Calculated properties

When AlBO$_{3}$ [C2/m] (temperature: 300, grain: 20) is calculated with Boltzmann equation in the hybrid HSE06, the orientationally averaged κ$_{ph}$ at T = 300 K from the BTE with HSE06 force constants is 47.44 W/mK, the lowest principal lattice thermal conductivity (LTC) at 300 K from an HSE06 phonon BTE calculation is 24.42 W/mK, the ratio of maximum to minimum directional lattice thermal conductivity at 300 K from the Boltzmann transport equation with HSE06 is 2.48, the HSE06-BTE average phonon linewidth normalized by frequency at 300 K is 0.74 %, the coherence fraction κ$_{C}$/κ$_{L}$ at 300 K (HSE06, BTE) is 0.98 % and the average lattice thermal conductivity at 300 K for a grain size of 20 nm (HSE06) is 14.3 W/mK.